Relaxed structures from a DFT study of the reaction N-AlEt2* + NH2 → N-AlEt(CH2CH2)* + NH3 (hydrogen abstraction by a radical; following N-H* + AlEt3 → N-AlEt2* + C2H6; the grafted Al is bonded to one N and one NH2 of the surface) on AlN(10-10), with one NH2 on each top Al and one H on each top N

They can include metastable forms, forms that only their symmetry keeps from distorting, and reference structures, such as a clean host or a free molecule. Many lattices were held, and may come from another functional. Learned potentials proposed many of the starting structures, and made any amorphous part.

A slab (49 Al, 4 C, 44 H and 60 N atoms, net moment 1 μB), relaxed in r2SCAN+rVV10 with the first 72 atoms held:
157
Lattice="10.556 0 0 -4.6852 8.7729 0 0 0 32.5" pbc="T T F"
H 1.182 0.505 6
H 3.92 1.971 6
H 6.657 3.428 6
H -1.161 4.895 6
H 1.577 6.352 6
H 4.315 7.818 6
H 2.739 0.37 6.476
H 5.476 1.83 6.475
H 8.215 3.294 6.476
H 0.396 4.754 6.476
H 3.135 6.218 6.476
H 5.872 7.679 6.476
N 1.778 0.233 6.77
N 4.515 1.695 6.77
N 7.253 3.156 6.77
N -0.566 4.62 6.77
N 2.173 6.081 6.771
N 4.91 7.544 6.77
H 8.093 1.277 7.665
H 0.274 2.738 7.665
H 3.012 4.201 7.665
H 5.75 5.662 7.665
H -2.068 7.125 7.665
H 0.67 8.586 7.665
Al 1.391 0.721 8.49
Al 4.128 2.183 8.49
Al 6.866 3.645 8.49
Al -0.952 5.107 8.49
Al 1.786 6.569 8.49
Al 4.524 8.031 8.49
N 8.298 0.921 8.608
N 0.48 2.384 8.607
N 3.218 3.846 8.607
N 5.956 5.308 8.607
N -1.863 6.77 8.607
N 0.875 8.232 8.607
N 3.023 0.95 9.423
N 5.761 2.412 9.423
N -2.057 3.875 9.423
N 0.681 5.337 9.423
N 3.418 6.799 9.423
N -4.4 8.261 9.423
Al 6.633 0.752 9.457
Al 9.371 2.214 9.457
Al 1.553 3.676 9.457
Al 4.29 5.138 9.457
Al 7.028 6.6 9.457
Al -0.79 8.062 9.457
Al 0.003 0.001 11.213
N 6.924 0.212 11.232
Al 2.741 1.463 11.213
N -0.894 1.674 11.232
Al 5.479 2.925 11.213
N 1.844 3.136 11.232
Al -2.339 4.387 11.213
N 4.581 4.598 11.232
Al 0.398 5.849 11.213
N -3.237 6.06 11.232
Al 3.136 7.311 11.213
N -0.499 7.522 11.232
Al 5.278 0.001 12.131
N 1.648 0.214 12.116
Al 8.016 1.463 12.131
N 4.386 1.676 12.116
Al 0.198 2.925 12.131
N 7.124 3.138 12.116
Al 2.936 4.387 12.131
N -0.694 4.6 12.116
Al 5.673 5.849 12.131
N 2.043 6.062 12.116
Al -2.145 7.311 12.131
N 4.781 7.524 12.116
Al 1.37 0.731 13.903
N 8.294 0.941 13.915
Al 4.109 2.192 13.901
N 0.478 2.407 13.919
Al 6.846 3.657 13.903
N 3.214 3.868 13.918
Al -0.964 5.122 13.909
N 5.95 5.33 13.92
Al 1.766 6.578 13.913
N -1.864 6.791 13.916
Al 4.496 8.038 13.908
N 0.873 8.252 13.919
Al 6.654 0.726 14.818
N 3.02 0.939 14.794
Al -1.173 2.194 14.81
N 5.756 2.4 14.795
Al 1.569 3.66 14.821
N -2.059 3.87 14.793
Al 4.302 5.121 14.82
N 0.678 5.334 14.826
Al -3.51 6.583 14.815
N 3.405 6.792 14.823
Al -0.772 8.033 14.818
N 6.144 8.25 14.794
Al 10.537 0.023 16.563
N 6.936 0.204 16.611
Al 2.726 1.491 16.564
N 9.646 1.672 16.596
Al 5.456 2.95 16.562
N 1.845 3.15 16.607
Al -2.349 4.416 16.561
N 4.579 4.608 16.605
Al 0.433 5.862 16.629
N -3.218 6.073 16.603
Al 3.1 7.293 16.622
N -0.486 7.507 16.609
N 1.651 0.199 17.381
N 4.401 1.642 17.408
N 7.122 3.139 17.387
N -0.687 4.564 17.429
N 4.794 7.501 17.427
Al 8.008 1.477 17.525
Al 0.213 2.877 17.525
Al 2.945 4.385 17.547
Al 5.703 5.822 17.525
Al -2.132 7.327 17.528
Al 0.605 8.758 17.487
N 2.046 6.058 17.581
H 1.426 0.609 18.306
H 4.161 2.02 18.34
H 6.896 3.513 18.323
H -0.848 4.833 18.402
H 4.658 7.771 18.404
N 0.565 2.244 19.192
N 3.376 3.774 19.216
N 6.105 5.281 19.229
N 8.054 1.242 19.33
N -1.889 7.149 19.327
N 0.918 8.239 19.267
H 4.339 3.914 19.506
H 6.996 5.658 19.544
Al 1.859 6.537 19.454
H 6.196 0.19 19.691
H 1.396 2.538 19.686
H 0.012 8.197 19.741
H 8.526 0.524 19.859
H -0.18 2.061 19.85
H 7.961 2.057 19.926
H -1.409 6.434 19.856
H -2.558 7.591 19.947
H 2.804 3.893 20.049
H 5.447 5.451 19.981
H -0.142 4.856 20.164
H 4.323 7.396 20.25
C 0.649 5.419 20.673
C 3.414 6.929 20.654
H 3.754 5.945 21.006
H 0.171 6.258 21.213
H 1.222 3.466 21.602
C 1.34 4.543 21.623
H 2.645 8.747 21.626
C 2.952 7.728 21.885
H 1.951 4.953 22.419
H 2.088 7.259 22.369
H 3.733 7.815 22.65
